With r2SCAN+rVV10, we obtain for La$_2$InGe$_2$ (P4/mbm, no. 127) a density of 6.83 g/cm³, an energy above competing phases of -44 meV/atom, a cohesive energy of 4.72 eV/atom and a states at Fermi level of 0.46 per eV per atom. Calculations on the (312) surface of TiV6Ge (Pm-3) with r2SCAN yield a surface energy of 2.59 J/m2.